Simulation summary

## TlCuSe4 [Pna21]
r2SCAN+rVV10 results
remark: with spin-orbit coupling
energy above competing phases: 42 meV/atom